DFT results

We ran rSCAN on a neutral Re vacancy in Na2Re2AsP [P4mm] (under +3% of biaxial strain in the (001) plane, 24-atom cell, from the pure elements) (remark: doubtful: it includes the strain energy of another functional's geometry) and found that its formation energy is -0.3 eV.

When a neutral Ni vacancy in FeNiP [P-62m] (27-atom cell, from the pure elements) is calculated with SevenNet-0 (machine-learned potential), the formation energy is 0.5 eV.

We ran DFT (PBEsol) on a neutral vacant zirconium site (Va_Zr) (next to 4 C and 2 O) in Zr2CO [P4/mmm, #123] (pure-element reservoirs, 32-atom supercell) and found that its formation energy is 4.5 eV.

When a neutral vacant indium site (Va_In) (next to 3 As and 1 P) in In8PAs7 [I-42m, #121] (pure-element reservoirs, 32-atom supercell) is calculated with DFT (PBE) (remark: doubtful: it includes the strain energy of another functional's geometry), the formation energy is 2.9 eV.

When a neutral vacant sulfur site (Va_S) in Sr4Se3S [Pm-3m, #221] (pure-element reservoirs, 32-atom supercell) is calculated with DFT (PBE), the formation energy is 4.6 eV.

When a neutral Cd vacancy in Mg3Cd [P63/mmc] (24-atom cell, Cd-rich) is calculated with DFT (PBE) (remark: doubtful), the formation energy is 1.2 eV.

We ran PET-OMat-S (machine-learned potential) on the neutral hydrogen interstitial (H_i) in GaAl2N3 [Cm, #8] (pure-element reservoirs, 24-atom supercell) and found that its formation energy is 2.5 eV.

We ran MACE-MPA-0 (machine-learned potential) on neutral zirconium on the hafnium site (Zr_Hf) in HfZrC2 [R-3m, #166] (pure-element reservoirs, 28-atom supercell) and found that its formation energy is 0.3 eV.

We ran DFT (PBEsol) on neutral silicon on the platinum site (Si_Pt) (site 4 of 4) in Pt4GeSi3 [Pm, #6] (pure-element reservoirs, 32-atom supercell) and found that its formation energy is 2.8 eV.

When neutral bismuth on the antimony site (Bi_Sb) in Bi2Sb2Se3Te3 [P-1, #2] (pure-element reservoirs, 30-atom supercell) is calculated with PBE+D3(BJ), the formation energy is -0.3 eV.

We ran DFT (PBE) on a neutral vacant sulfur site (Va_S) in a sheet of Sn2SeS3 (pure-element reservoirs, 36-atom supercell) and found that its formation energy is 1.4 eV.

When a neutral C vacancy in GeSi4C [P3m1] (24-atom cell, from the pure elements) is calculated with DFT (r2SCAN), the formation energy is -0.7 eV.

When a neutral vacant selenium site (Va_Se) in Sn2S2SeTe [P3m1, #156] (pure-element reservoirs, 24-atom supercell) is calculated with PBE+D3(BJ), the formation energy is 1.4 eV.

We ran DFT (PBEsol) on a neutral vacant silicon site (Va_Si) in WSiC2 [P63mc, #186] (pure-element reservoirs, 32-atom supercell) and found that its formation energy is 4.3 eV.

When neutral interstitial aluminum (Al_i) in ScInAl2O6 [P-3m1, #164] (pure-element reservoirs, 30-atom supercell) is calculated with DFT (PBEsol) (remark: doubtful), the formation energy is 6.2 eV.

When a neutral P vacancy (site 2 of 3) in In4Al2P3Sb3 [P3m1] (36-atom cell, from the pure elements) is calculated with DFT (PBEsol), the formation energy is 2.4 eV.

When a neutral vacant sulfur site (Va_S) in LuNaSSe [I41md, #109] (pure-element reservoirs, 32-atom supercell) is calculated with PBE+rVV10L (remark: doubtful: it includes the strain energy of another functional's geometry), the formation energy is 4.6 eV.

We ran LAK on a neutral vacant titanium site (Va_Ti) in HfTi3N4 [Pm-3m, #221] (pure-element reservoirs, 32-atom supercell) (remark: doubtful: it includes the strain energy of another functional's geometry) and found that its formation energy is 2.0 eV.

When a neutral vacant silicon site (Va_Si) (next to 4 C) in Si4C3Ge [Amm2, #38] (pure-element reservoirs, 48-atom supercell) is calculated with r²SCAN+rVV10 (remark: doubtful: it includes the strain energy of another functional's geometry), the formation energy is 3.4 eV.

When neutral interstitial carbon (C_i) in TiCrC2 [R-3m, #166] (pure-element reservoirs, 28-atom supercell) is calculated with MACE-MPA-0 (machine-learned potential), the formation energy is 2.8 eV.

We ran PET-OMat-S (machine-learned potential) on neutral palladium on the zinc site (Pd_Zn) in Pd2Zn [Pnma, #62] (24-atom host supercell, Pd-rich regime) and found that its formation energy is 0.1 eV.

When a neutral Ag-on-Au antisite (site 1 of 2) in LiAgAu2I8 [P-1] (24-atom cell, from the pure elements) is calculated with PBE+D3(BJ), the formation energy is 0.1 eV.

We ran MACE-MPA-0+D3(BJ) (machine-learned potential) on a neutral vacant bismuth site (Va_Bi) (site 1 of 3) in bismuth monotelluride [P-3m1, #164] (36-atom host supercell, Te-rich regime) and found that its formation energy is 0.8 eV.

When a neutral vacant molybdenum site (Va_Mo) (next to 3 S and 3 Se) in Mo2S3Se [Pmn21, #31] (pure-element reservoirs, 24-atom supercell) is calculated with r²SCAN+rVV10 (remark: doubtful: it includes the strain energy of another functional's geometry), the formation energy is 6.1 eV.

When neutral sulfur on the molybdenum site (S_Mo) (site 1 of 2) in TiMo2PtS8 [P3m1, #156] (pure-element reservoirs, 36-atom supercell) is calculated with PET-OMat-S (machine-learned potential) (remark: doubtful: it includes the strain energy of another functional's geometry), the formation energy is 6.3 eV.

We ran PBE+D3 on a neutral vacant oxygen site (Va_O) in GaAlO3 [R3c, #161] (pure-element reservoirs, 40-atom supercell) (remark: doubtful: it includes the strain energy of another functional's geometry) and found that its formation energy is 5.3 eV.

When a neutral vacant oxygen site (Va_O) (3-fold site) in NaTiO2 [R3m, #160] (pure-element reservoirs, 28-atom supercell) is calculated with r²SCAN+D3(BJ) (remark: doubtful: it includes the strain energy of another functional's geometry), the formation energy is 6.3 eV.

We ran SevenNet-l3i5 (machine-learned potential) on neutral interstitial selenium (Se_i) in Ga2TeSe [P-6m2, #187] (pure-element reservoirs, 32-atom supercell) (remark: doubtful: it includes the strain energy of another functional's geometry) and found that its formation energy is 1.6 eV.

When a neutral vacant sulfur site (Va_S) (3-fold site) in a sheet of Sb4S3Te3 (pure-element reservoirs, 20-atom supercell) is calculated with PBE+D3(BJ) (remark: doubtful: it includes the strain energy of another functional's geometry), the formation energy is 1.3 eV.

When neutral aluminum on the gallium site (Al_Ga) (site 3 of 4) in Ga4AlAs5 [R3m, #160] (pure-element reservoirs, 40-atom supercell) is calculated with DFT (r2SCAN) (remark: doubtful), the formation energy is -0.3 eV.

We ran DFT (PBEsol) on a neutral vacant zinc site (Va_Zn) (12-fold site) in gamma-brass Ir2Zn11 (26-atom host supercell, Ir-rich regime) (remark: doubtful) and found that its formation energy is 0.8 eV.

When a neutral vacant hafnium site (Va_Hf) in Hf2Ge [I4/mcm, #140] (24-atom host supercell, Hf-rich regime) is calculated with DFT (r2SCAN) (remark: doubtful: it includes the strain energy of another functional's geometry), the formation energy is 4.3 eV.